compound & space group & system & functional & remark & result \\
\hline
Ti2Cu3Ag3 & Pmm2 & +2.4% biaxial strain in the (001) plane, other dimensions held & MACE-MPA-0 (machine-learned potential) & - & E$_{strain}$ 13.12 meV atom⁻¹; half-trace of the in-plane stress tensor (compression negative) 5.304 GPa \\
Ti3MoRu3Co & P4mm & +3% biaxial strain in the (100) plane, other dimensions held & HSE06 & doubtful & E$_{strain}$ 40.51 meV atom⁻¹; half-trace of the in-plane stress tensor (compression negative) 14.32 GPa \\
MoTa$_6$ & I4/mmm & -4.5% biaxial strain in the (110) plane & EAM (force field) & - & E$_{strain}$ 81.40 meV atom⁻¹; half-trace of the in-plane stress tensor (compression negative) -17.77 GPa \\
AlAuSc & P$\bar{6}$2c & +1.6% biaxial strain in the (10-10) plane, other dimensions held & r2SCAN & doubtful: the k-mesh, or the interpolation on it, may be too coarse & E$_{strain}$ 7.354 meV atom⁻¹ \\